Calculated properties

Crystal  Symmetry  System  Theory  Remark  Result
OH-terminated α-cristobalite SiO<sub>2</sub>(101) with 4.9 OH nm⁻² as single silanols  -  reaction O-InMe(dmp)* + H2O → O-In(OH)(dmp)* + CH4 (co-reactant's ligand exchange; following O-H* + InMe2(dmp) → O-InMe(dmp)* + CH4; the grafted In is bonded to one O of the surface; dmp = 3-dimethylaminopropyl), A<sub>cell</sub> = 1.63 nm²  HSE06-D3(BJ)//r²SCAN+rVV10  -  E<sub>LUMO</sub> of the reacted slab vs. vacuum (any gas-phase product removed) -0.81 eV
Ti  P6<sub>3</sub>/mmc  isolated [2-1-10] nanowire with a diameter of 0.61 nm, made, temperature 300 K, axial current flow, 5 atoms in the 1D unit cell  PBEsol on rescaled r²SCAN geometries  not checked against measurements; partly reconstructed from the ideal cut  ballistic conductance G<sub>b</sub> 3.26 G₀; ballistic conductance per unit area 0.876 ×10¹⁵ S/m²; per-area ballistic conductance ratio (G/A)/(G/A)_bulk 1.34; conductivity ratio σ/σ<sub>bulk</sub> assuming equal, constant relaxation times 1.09; relative contribution of the majority spin channel to the total ballistic conductance 57 %
fluorinated wurtzite ZnO (10-10) surface carrying 11.9 F atoms per nm²  -  etch step *ZnF + HF(g) → *ZnF-F + H (on 1 O), where F is shared with Zn and Zn (HF splitting its H-F bond), initial-state d(Zn–O) = 1.88, 1.93, 1.99 Å, d(Zn–F) = 2.05 Å, 1.34 nm² surface cell  rev-vdW-DF2//r²SCAN+rVV10  not checked against measurements; a higher saddle may lie on the way; the saddle covers only a later part of the step; the saddle covers only part of the step; the surface is metastable, as it has a lower form  reverse barrier height 0.12 eV
GaAs(110), with one OH on each top Ga and one H on each top As  -  band of the Mo-O stretch of O bonded to Ga and Mo (mixed with the Ga-O stretch of O bonded to Ga and Mo; one mode per cell) at the reacting site after the step O-H* + MoO2Cl2 → O-MoO2Cl* + HCl, 1.4 nm² cell  rev-vdW-DF2  not checked against measurements; the product may have lower forms  IR intensity per cell with the field normal to the surface 150 km/mol
V_As–Cl complex near the Al<sub>2</sub>O<sub>3</sub>/cation-terminated In<sub>0.5</sub>Ga<sub>0.5</sub>As(001) interface  -  d = 2.0 Å into In<sub>0.5</sub>Ga<sub>0.5</sub>As, measured from interface 1 (Al<sub>2</sub>O<sub>3</sub> on the upper, cation-terminated (001) face of In<sub>0.5</sub>Ga<sub>0.5</sub>As)  HISS  one site in one model; a metastable level in HSE06; the same calculation in HSE06 missed its lab check  defect transition level (+1/0) above E<sub>V</sub> of In<sub>0.5</sub>Ga<sub>0.5</sub>As 0.57 eV
bare In<sub>0.5</sub>Ga<sub>0.5</sub>As (110) substrate  -  Cl atom (bonded to Cl) of intact adsorbed Cl2, adsorbed at an areal density of 0.69/nm²  PBEsol ΔSCF on r²SCAN+rVV10 geometries  its lab check passed, but had no case like this; the alloy is an ordered stand-in; at best metastable, as a reacted form is lower; less sure, as electrons probably drifted into a level that the hole pulls down  BE(Cl 2p3/2) relative to E<sub>vac</sub> of the surface prior to adsorption (single-line experimental calibration) 201.42 eV
non-crystalline In-Ga oxide of metal composition In:Ga = 1:1  -  O atom (neighbours Ga at 2.01 Å (which has 5 O), In at 2.12 Å (5 O), In at 2.16 Å (5 O), In at 2.32 Å (5 O); 2.4 Å from the defect) at an O vacancy (charge +2; the missing O was bonded to 1 In and 2 Ga; nearest metals Ga at 1.9 Å, Ga at 2.1 Å, In at 2.4 Å, In at 3.4 Å and In at 3.6 Å), 1 eV smearing, energy calibration from the experimental ZnO peak position  LAK with a full core hole on r²SCAN geometries  not checked against measurements; a learned potential made the glass  O K-edge absorption cross section at the 1st of 3 peaks 1.34 Mb; absolute height of the 2nd of 3 peaks in the oxygen K-edge absorption spectrum 0.83 Mb; O K-edge NEXAFS cross section at the 3rd of 3 maxima 0.42 Mb
a rearranged form of bare monoclinic ZrO2(001), after adsorbing 0.9 HBr per nm²  -  1.07 nm² cell  rev-vdW-DF2//r²SCAN+rVV10  -  shift of the vacuum level from the unmodified surface, relative to the potential deep in the slab -0.24 eV
RhAl  Pm-3m  Sb migration by the vacancy mechanism, starting from Sb on Rh's site and a vacancy of Rh, whose lowest pair has Sb moved to Al's site, rich limits set by the pure elements or spontaneous vacancies, ignoring other compounds  optB86b-vdW on r²SCAN geometries  the same calculation in r2SCAN missed its lab check; may not be converged with the cell's size; an upper bound; diffusion in real samples may be far faster  activation energy of diffusion with equilibrium vacancies, Rh-rich 4.61 eV; activation energy of diffusion with equilibrium vacancies, Al-rich 2.88 eV
amorphous GeSe network  -  reaction Ge-Se + H2 → Ge-H + H-Se of one molecule with one Ge-Se bond, for a single 2.53 Å bond selected for its low transition-state energy, attacked Ge coordinated by 2 Se and 1 Ge, leaving Se by 2 Ge, Ge–Se–Ge angle 99°  PBE0-D3(BJ) on r²SCAN+rVV10 geometries  not checked against measurements; a learned potential made the glass  initial-state energy (molecule next to the bond) referenced to the free gas and the bare glass -0.06 eV
amorphous form of InGaZnO<sub>4</sub>  -  O atom (bonded to 2 In and 2 Zn; 2.59 Å from the defect) at an O vacancy holding one H (charge -1; as H on metal; the missing O was bonded to 1 In, 1 Ga and 1 Zn; nearest metals Ga at 1.7 Å, Zn at 1.7 Å, In at 2.4 Å, Ga at 2.6 Å and In at 2.9 Å)  DFT-r2SCAN  not checked against measurements; a learned potential made the glass; it may ionize in a larger cell; metals trap two of the electrons, and in HSE06 such forms are almost never as stable as charge +1; without the cell's charged background, about 0.2 eV higher per unit of positive charge; with the core hole its sign may differ  O 1s BE shift (initial state only) vs. mean O BE of the defect-free film 0.28 eV; initial-state ΔBE(O 1s) vs. the same atom without the defect -0.22 eV
joint HF–HCl attack on the Si-O bond of Si(OH)<sub>2</sub>F-OH in water  -  with 3 extra water molecules treated explicitly, 1 mol L⁻¹ preassembled etchant, via an associative pathway  LC-ωPBE-D3(BJ)/SMD//B3LYP-D4  this method missed its lab check  Gibbs free energy barrier at 25 °C (largest rise from the reactants or any preceding minimum) 48.9 kJ/mol; decadic logarithm of the Eyring–Polanyi rate per bond in s⁻¹ at 25 °C with the pre-formed etchant complex at 1 mol dm⁻³ 4.2
H-covered Ge(001)-2×1  -  neutral Te atom on Ge's site, 1.28 nm² cell  RPBE//r²SCAN+rVV10  r2SCAN+rVV10 missed its lab check  segregation energy from the ninth to the second atomic layer, negative if favourable -0.44 eV; layer-9-to-layer-3 segregation energy, inter-row position, negative values favour segregation -0.25 eV; segregation energy from the ninth to the fourth atomic layer (between the dimer rows), negative if favourable -0.21 eV; E<sub>seg</sub>, 9th → 4th layer, under a dimer row (negative if favorable) 0.09 eV; segregation energy to the 6th atomic layer from the 9th (negative = energetically favored) -0.02 eV; energy of segregation from the ninth to the first atomic layer, with the H of that site evolved as ½ H<sub>2</sub> gas, negative when favourable -1.76 eV
CH<sub>3</sub>C(C)CH<sub>3</sub>* → CH<sub>3</sub>C(C)CH<sub>2</sub>* + H* step on Al-terminated D0₂₃-ZrAl<sub>3</sub>(110)  -  -  r²SCAN+rVV10//rev-vdW-DF2  not checked against measurements  ΔE<sub>r</sub> (each adsorbed species calculated separately) 0.21 eV
cubic SrTiO<sub>3</sub> (Pm-3m) doped with Cl on 2.08% of the O sites (1.0×10²¹ cm⁻³)  -  regularly spaced neutral dopants, constrained to the pristine r2SCAN cell  DFT-r2SCAN  not checked against measurements; forms that distort the whole host were lower  change in the Fermi level's height above the CBM on including SOC (rigid bands of the undoped host filled with as many electrons) 0.010 eV
bare anatase TiO2(101)  -  surface Ti atom (bonded to 5 O, and to O of the adsorbate; 0.8 Å below the adsorbate-free surface's top heavy atom) beside intact adsorbed O3, coverage 0.86 per nm²  r²SCAN ΔSCF on r²SCAN+rVV10 geometries  its calibration, in a metal, may not carry over; less sure for a transition metal in a compound  BE(Ti 2p3/2) relative to E<sub>vac</sub> of the surface prior to adsorption (single-line experimental calibration) 463.36 eV
non-crystalline In-Zn oxide of metal composition In:Zn = 1:5  -  O atom (bonded to 1 In and 3 Zn; 2.83 Å from the defect) at an O vacancy (charge 0; the missing O was bonded to 1 In and 3 Zn; nearest metals Zn at 1.7 Å, Zn at 1.7 Å, Zn at 1.7 Å, In at 2.5 Å and In at 3.4 Å)  LAK on r²SCAN geometries  such values missed their lab check; a learned potential made the glass  nuclear quadrupole coupling constant C_Q of ¹⁷O 0.91 MHz
fluorinated rutile SnO<sub>2</sub>(110) (9.3 F/nm²)  -  top Sn atom (originally bonded to 5 O and 1 F) carrying 1 NMe2 (the surface has 1 F fewer), 1.29 nm² slab cell  r²SCAN+rVV10  a ligand is more a radical than an anion; electrons also move or pair; its electronic state is in doubt; sensitive to the slab's thickness  atomic charge of Sn from Bader analysis 2.55 e; total ligand charge from Bader analysis 0.22 e; outward relaxation of the Sn atom -0.01 angstrom; shortest Sn–surface bond length 2.06 angstrom; remaining back-bond count of the Sn atom to the surface 5
dissociation of W(CH<sub>3</sub>)<sub>6</sub>* into W(CH<sub>2</sub>)(CH<sub>3</sub>)<sub>5</sub>* and H* on the Si-terminated (112) surface of tetragonal WSi<sub>2</sub> precovered with 14.5 Si/nm²  -  slab cell with a surface area of 1.24 nm²  harmonic transition-state theory on RPBE//rev-vdW-DF2  the search may have missed a lower arrangement of the layer; a lower path, on which other bonds change too, may exist; the barrier may be too low, as DFT didn't follow the whole path; may be too fast, as any rise to the separated fragments isn't counted  log10 of the reactive sticking probability at 300 °C -23.4
adsorbate-free Si<sub>0.5</sub>Ge<sub>0.5</sub>(100)-p(2×2) (buckled dimers)  -  etch step CHF3(g) → CHF2 (on 1 Ge) + F (on 1 Si) (CHF3 breaking its C-F bond), A<sub>cell</sub> = 1.22 nm²  rev-vdW-DF2//r²SCAN+rVV10  not checked against measurements; one random arrangement of the alloy  pre-reaction adsorption energy (negative = favorable) -0.21 eV; reaction energy ΔE<sub>r</sub> (product relative to isolated reactants) -1.91 eV
4H-SiC  P6<sub>3</sub>mc  N–Si defect pair (N<sub>i</sub>–Si<sub>C</sub>), 4H host, C1-symmetric defect of net charge +1  HSE06 at r²SCAN's lattice  -  mean N–Si distance (defect N to 3 Si neighbours) 1.687 angstrom
cubic Y<sub>2</sub>O<sub>3</sub>  Ia-3  vacancy–Al defect pair (V<sub>O</sub>–Al<sub>Y</sub>), charge +1, spin 1/2, on the Y site with 6 O at a mean 2.28 Å, about C1 symmetry, nucleus: O with 1 Al at 1.87 Å and 3 Y at 2.37 to 2.53 Å, 2.37 Å from the atom with the most spin  r²SCAN on HSE06 geometries  -  C<sub>Q</sub>(¹⁷O) -2.52 MHz; atomic spin population (Voronoi partitioning) 0.040 electrons
w-AlN  -  O–Hf defect pair (O<sub>N</sub>–Hf<sub>Al</sub>), +1 charge state, S = 1/2, symmetry close to C1  r²SCAN on HSE06 geometries  -  N↑ − N↓ summed over all Al atoms 0.32 electrons; N↑ − N↓ summed over all Hf atoms 0.34 electrons; N↑ − N↓ summed over all N atoms 0.25 electrons; N↑ − N↓ summed over all O atoms 0.09 electrons
non-crystalline In–Ga–Zn oxide with [In]:[Ga]:[Zn] = 3:1:2  -  H atom (of a hydroxyl; nearest O at 1.005 and 1.62 Å; its O has In at 2.08 Å (which has 6 O), In at 2.13 Å (6 O), Zn at 2.15 Å (5 O)) at interstitial H (charge +1; as a hydroxyl; nearest metals In at 2.5 Å, Ga at 2.5 Å, In at 2.6 Å, In at 2.7 Å and Zn at 2.8 Å)  LAK on r²SCAN geometries  such values missed their lab check, which had only other elements; a learned potential made the glass  ²H quadrupolar coupling constant (C_Q) 0.177 MHz; quadrupole asymmetry parameter η 0.03